DFT results

We ran DD-PBE0 on reidite (ZrSiO₄) (biaxially strained by +0.8% in the (001) plane) and found that its calculated band gap is 6.60 eV. In experiments on unstrained ZrSiO4 (body-centred tetragonal, I41/amd), the band gap is 6.5 eV (approximate experimental value).
When ordered In₀.₅Ga₀.₅Sb₀.₇₅As₀.₂₅ (P3m1, trigonal) (biaxially strained by -1.5% in the (0001) plane) is calculated with r²SCAN+rVV10, the calculated band gap is 0.00 eV.
When Ga₅AlP₄As₂ (P3m1, trigonal) (uniaxial strain ∥ [112̄0]: -2%) is calculated with r²SCAN+D3(BJ), the calculated band gap is 0.55 eV.
When InAl2PBi2 (P3m1) is calculated with HSE, the calculated band gap is 0.00 eV.
We ran DFT-LDA on LaAu3Cu2 (P6/mmm) and found that its calculated band gap is 0.00 eV.
When ZnS (P3m1, trigonal) ((101̄0) plane strained biaxially by +2%, remaining dimensions unchanged) is calculated with HSE, the calculated band gap is 3.05 eV. When unstrained ZnS (phase not stated) is measured, the band gap is 3.6 eV (300 K).
When ordered MgInBr₂.₅Cl₀.₅ (I4/mmm, tetragonal) is calculated with HSE, the calculated band gap is 3.82 eV.
We ran rMS-RPBEl on CsLuS2 (P63/mmc) and found that its calculated band gap is 2.59 eV.
We ran HSE on V5Pd (Cmmm) (-1.5% uniaxial strain along [001]) and found that its calculated band gap is 0.00 eV.
When Hf₄PtPd (P4/mmm, tetragonal) (uniaxial strain ∥ [001]: +1.2%) is calculated with HSE, the calculated band gap is 0.00 eV.
We ran HSE on MgIn₈ (I4/mmm, tetragonal) and found that its calculated band gap is 0.00 eV.
We ran r²SCAN on ordered EuMgSi₀.₅Ge₀.₅ (Pmc2₁, orthorhombic) and found that its calculated band gap is 0.00 eV.
We ran HSE on In₃PSb₂ (Imm2, orthorhombic) and found that its calculated band gap is 0.38 eV.
We ran SCAN0 on ScGa₂N₃ (Imm2, orthorhombic) (lattice fixed to that of ScIn₂N₃) and found that its calculated band gap is 3.23 eV.
We ran PBEsol+D4 on RbKMgH4 (I4mm) (at 10 GPa) and found that its calculated band gap is 3.60 eV.
We ran OFR2 on Zr2AuZn (Pmmm) and found that its calculated band gap is 0.00 eV.
We ran GGA-PBEsol on InCdBiCl₆ (P312, trigonal) and found that its calculated band gap is 2.74 eV.
We ran HSE03 on B2 MnPd ([110], [001] shear strain component = +5.4%) (remark: not the ground state) and found that its calculated band gap is 0.00 eV. In experiments on unstrained MnPd (P4/mmm), the band gap is 0 eV (metallic, no gap).
When beta-Si₃N₄ (P6₃/m, hexagonal) is calculated with r²SCAN+SOC, the calculated band gap is 4.99 eV. Experimentally, Si3N4 (amorphous) has a band gap of 5.0 eV (stoichiometric).
When macedonite (PbTiO₃) ((110) plane strained biaxially by +2%, remaining dimensions unchanged) is calculated with GGA-PBEsol, the calculated band gap is 1.75 eV.
We ran HSE on Ag2CdSiS3Te (Cm) and found that its calculated band gap is 1.54 eV.
When SrO4Cl2 (Ccce) is calculated with HSE06+D3, the calculated band gap is 4.37 eV.
We ran HISS on Mg2La2Cu2Si3Ge (C2) and found that its calculated band gap is 0.00 eV.
We ran HSE on Ta₃NiPt (Fmm2, orthorhombic) and found that its calculated band gap is 0.00 eV.
When AuCdCuZn (F4̄3m, cubic) is calculated with HSEsol, the calculated band gap is 0.00 eV.
When Ta5W (P-1) is calculated with HISS, the calculated band gap is 0.00 eV.
We ran GGA-PBEsol on In3AlPSb3 (Amm2) (on the lattice of In3AlAsSb3) and found that its calculated band gap is 0.00 eV.
We ran HSE on BeCdGeS₃O (P1, triclinic) (biaxially strained by -1% in the (010) plane) and found that its calculated band gap is 2.99 eV.
When CdZn4SeTe4 (R3m) (+2.4% biaxial strain in the (10-10) plane) is calculated with HSE, the calculated band gap is 1.03 eV.
We ran optB88-vdW on MoCoAl₂ (P4/mmm, tetragonal) (remark: not the ground state; doubtful) and found that its calculated band gap is 0.00 eV.
We ran HSE on ordered Al₀.₅In₀.₅P₀.₅As₀.₂₅Sb₀.₂₅ (P1, triclinic) and found that its calculated band gap is 1.54 eV.
We ran HSE on ordered Mg₀.₅Hg₀.₅SiAs₂ (I4̄, tetragonal) and found that its calculated band gap is 1.48 eV.